Computed values

PBEsol predicts that CdSnSTe (space group Cm) (at 1.5 GPa) has a longest S bond length in the first coordination shell of 2.921 angstrom and a volume strain εV of -2.492 %.
r2SCAN predicts that orthorhombic In2BiS4 (space group Imma) has a longest S bond length in the first coordination shell of 2.831 angstrom.
r²SCAN+D3(BJ) gives orthorhombic TaW3S4Se4 (space group Imm2) (-1.6% biaxial strain in the (010) plane) a longest S bond length in the first coordination shell of 2.420 angstrom and a relative change in the (010) interplanar spacing of 0.588 %.
HSE06 predicts that monoclinic MgBeZn4S6 (space group Cm) (-1% uniaxial strain along [100]) has a longest S bond length in the first coordination shell of 2.441 angstrom and an average transverse strain of 0.294 %.
r²SCAN+rVV10 gives monoclinic Sn4S2OSe3Te2 (space group Pm) a longest S bond length in the first coordination shell of 2.625 angstrom.
HSE06 predicts that monoclinic CaMgHg2Zn3S7 (space group Cm) (at 0.5 GPa) has a longest S bond length in the first coordination shell of 2.695 angstrom and a volume strain εV of -0.816 %.
HSE06 predicts that Cd4Zn2S3Te3 (space group Cm) (+0.5% biaxial strain in the (001) plane) has a longest S bond length in the first coordination shell of 2.601 angstrom and a relative change in the (001) interplanar spacing of -0.387 %.
HSE06+D3 predicts that monoclinic ZrPt2S6 (space group C2/m) (-1.5% uniaxial strain along [010]) has a longest S bond length in the first coordination shell of 2.565 angstrom and an average transverse strain of 0.458 %.
r²SCAN+D3(BJ) predicts that monoclinic Ta5S8 (space group C2/m) (+0.8% biaxial strain in the (100) plane) has a longest S bond length in the first coordination shell of 2.535 angstrom and a relative change in the (100) interplanar spacing of -0.451 %.
rVV10 predicts that monoclinic TiCr2S6 (space group C2/m) (-0.75% uniaxial strain along [010]) has a longest S bond length in the first coordination shell of 2.442 angstrom and an average transverse strain of 0.203 %.
HSE06 gives monoclinic Li2PbSnS2Se2 (space group P2) (-1.5% biaxial strain in the (001) plane) a longest S bond length in the first coordination shell of 2.439 angstrom and a relative change in the (001) interplanar spacing of 1.855 %.
r2SCAN predicts that SrSbS4 (space group P-1) (+3% biaxial strain in the (001) plane) has a longest S bond length in the first coordination shell of 2.974 angstrom and a relative change in the (001) interplanar spacing of -1.988 %.
r²SCAN+rVV10 predicts that C12H4I4Se2S4 (space group P-1) (at 4 GPa) has a longest S bond length in the first coordination shell of 1.713 angstrom and a volume strain εV of -13.55 %.
r2SCAN predicts that monoclinic Mg4NiPtS8 (space group C2/m) (-1.6% uniaxial strain along [100]) has a longest S bond length in the first coordination shell of 2.570 angstrom and an average transverse strain of 0.571 %.
r2SCAN predicts that Sc4ZrS (space group C2/c) (at 2 GPa) has a longest S bond length in the first coordination shell of 2.527 angstrom and a volume strain εV of -2.731 %.
r2SCAN gives monoclinic Ba6Se4S (space group C2/m) (-1% biaxial strain in the (100) plane) a longest S bond length in the first coordination shell of 3.240 angstrom and a relative change in the (100) interplanar spacing of 0.831 %.
rVV10 gives orthorhombic silicon monosulfide (space group Cmc21) (+0.75% uniaxial strain along [100]) a longest S bond length in the first coordination shell of 2.185 angstrom and an average transverse strain of -0.208 %.
r²SCAN+D3(BJ) predicts that orpiment (As2S3) (space group P21/c) (-3.6% uniaxial strain along [001]) has a longest S bond length in the first coordination shell of 2.282 angstrom and an average transverse strain of 2.021 %.
r²SCAN+D3(BJ) predicts that orthorhombic Co2S (space group Cmcm) (at 6 GPa) has a longest S bond length in the first coordination shell of 2.144 angstrom and a volume strain εV of -7.106 %.
HSE06 predicts that triclinic RbKH2S2O6 (space group P1) has a longest S bond length in the first coordination shell of 1.622 angstrom.
HSE06 predicts that Ir2Sn2SeS (space group Pc) (-2.4% biaxial strain in the (010) plane) has a longest S bond length in the first coordination shell of 2.617 angstrom and a relative change in the (010) interplanar spacing of 1.405 %.
r²SCAN+D3(BJ) gives C6Cl4S4 (space group P21/c) (+2.4% uniaxial strain along [001]) a longest S bond length in the first coordination shell of 1.759 angstrom and an average transverse strain of -1.228 %.
r2SCAN gives VFe5S8 (space group Pm) (-1.6% biaxial strain in the (001) plane) a longest S bond length in the first coordination shell of 2.397 angstrom and a relative change in the (001) interplanar spacing of 1.402 %.
HSE06 gives monoclinic Al8C2S7O (space group Cm) (+1.5% biaxial strain in the (010) plane) a longest S bond length in the first coordination shell of 2.401 angstrom and a relative change in the (010) interplanar spacing of -0.775 %.